First-principles data

Compound; Symmetry; System; Theory; Remark; Result
Sc3SbTe2; Immm; -; r2SCAN+rVV10; -; ΔEf -1.3 eV/atom
Ba2ZnGe2OS6; P-421m; -; HSE06; -; theoretical band gap 3.4 eV
trigonal Mg2SrN2; P-3m1; O substitutional on N; a hydrogen-like model (on r2SCAN's band mass); a hydrogen-like estimate; "depth of the donor charge transition level from the CBM 0.01 eV; energy separation between the deepest defect level and the nearest band edge 0.01 eV"
Pd2B; Pnnm; -; PBEsol; -; "modulus of rigidity 51 GPa; Young's modulus 141 GPa"